Calculated properties

Within hybrid DFT (HSE06), BaGaCuS3 (Cmcm) (cell parameters taken from BaScCuS3) is found to have a calculated E_g^dir of 0.560 eV.
Within SevenNet-0 (machine-learned potential), Li2Al2SeTe3 (C2) (remark: without LO-TO splitting) is found to have a highest optical phonon frequency at Γ of 341 1/cm.
Sr2RuCoO6 (C2/m) was studied in DFT-PBEsol, where its formation energy equals -1.9 eV atom⁻¹.
Pb3Cd3S2Se4 (P-3m1) was studied in DFT-PBEsol, where its C44 equals 37.27 GPa, its ν_VRH equals 0.304, its polycrystalline longitudinal sound velocity equals 3.685 km/s, its transverse elastic wave velocity in the polycrystal equals 1.953 km/s and its θ_D from elastic constants equals 224.7 K.
Within DFT-PBEsol, VZn5Ag2 (I4/mmm) (cell parameters taken from VAu5Ag2) is found to have an average DOS within approximately ±0.2 eV of the Fermi level of 0.426 states/eV per atom, a spin polarization near E_F of -41.11 % and a largest local magnetic moment (spin contribution) of 0.929 μB.
Within revTPSS, Fe7Co5PtNi (P4mm) (20 GPa) is found to have a calculated band gap E_g of 0.0 eV.
CaS2C2O6F6 (R-3) (+1.2% biaxial strain in the (0001) plane) was studied in rev-vdW-DF2, where its calculated band gap E_g equals 6.4 eV.
Cu3IrIn8 (Pm-3m) (3 GPa) was studied in DFT-PBEsol, where its atomic volume equals 20 Å³/atom.